Simulation summary

Formula; Symmetry; System; Method; Remark; Result; experiment
SrMnSb2; P4/nmm; (101) face, 12.2 Å film; hybrid DFT (HSE06); not the ground state; magnetic moment 1.1 μB per atom; -
Gd2Nb2PO7; P1; middle pair; DFT (r2SCAN); doubtful: it includes the strain energy of another functional's geometry; interaction energy of the pair (negative for attraction) -3.676 eV; -
Nb3WCN3; P3m1; (11-20) face, 7.3 Å film; HSE12s; -; work function 4.3 eV; -
Mg3Zn8Ga; Cm; neutral vacant Zn site (Va_Zn) (site 5 of 6), 36-atom cell; hybrid DFT (HSE06); -; density of states within about 0.4 eV of the Fermi level 0.247 states/eV per atom; -
W3MoSe2Te6; P3m1; neutral He interstitial, 36-atom cell; TM; -; "calculated widest gap near the Fermi level 0.355 eV; calculated gap between filled and empty levels 0.355 eV"; -
Mg3CdSc6Ag2; I4mm; -; DFT (r2SCAN); -; "density of states within about 0.4 eV of the Fermi level 0.901 states/eV per atom; shear modulus (Hill average) 36.20 GPa; Young's modulus (Hill average) 91.32 GPa; energy of mixing from Mg2Sc3Ag and Cd2Sc3Ag in the P4/mmm structure -3.047 meV/atom; Poisson's ratio (Hill average) 0.261; longitudinal speed of sound in a polycrystal 5.126 km/s"; -
Ca3V2O8 (calcium orthovanadate); R-3m; -; DFT-LDA; doubtful: it includes the strain energy of another functional's geometry; formation energy -3.2 eV per atom; Ca3V2O8 (R3c): formation enthalpy -3782.5 kJ/mol (298 K)
VAl12; Im-3; (001) face, 11.3 Å film; r2SCAN+rVV10; doubtful: the cells may be in different spin or electronic states, so their differences needn't come from the stated change; surface energy 1.3 J/m²; -
MnFe2Ni; R-3m; -; MEAM (force field); -; "shear modulus (Hill average) 51.46 GPa; Young's modulus (Hill average) 139.9 GPa; elastic constant C11 262.4 GPa; elastic constant C12 129.1 GPa; elastic constant C13 111.1 GPa; elastic constant C33 265.9 GPa"; -
ZrNb2N3; R32; C-for-N substitution (C_N), 16.7% C; hybrid DFT (HSE06); -; density of states within about 0.4 eV of the Fermi level 0.298 states/eV per atom; -
Cu5P2; Ibam; (110) face, 10.2 Å film; r2SCAN+D3(BJ)-ATM; -; density of states within about 0.2 eV of the Fermi level 0.372 states/eV per atom; -
ScRhAs; Pnma; -; PET-MAD-S 1.6 (machine-learned potential); -; lowest optical phonon at the zone centre (negative if imaginary) 84.59 cm⁻¹; -
TaSiC2; Cm; -; DFT (r2SCAN); -; shortest distance between two atoms 1.838 Å; -
Pd4Au2Cu5; C2/m; (100) face, 12.8 Å film; optB88-vdW; doubtful; density of states within about 0.2 eV of the Fermi level 0.359 states/eV per atom; -
FePd3Ni2; P2/m; -; HSE12; doubtful: it relaxed to a cell whose proportions differ from the given one's by over 8%; calculated band gap 0.0 eV; -
B11 TiAu; P4/nmm; Ni substituting for Ti, 1 in 16; DFT (r2SCAN); -; density of states within about 0.4 eV of the Fermi level 0.652 states/eV per atom; -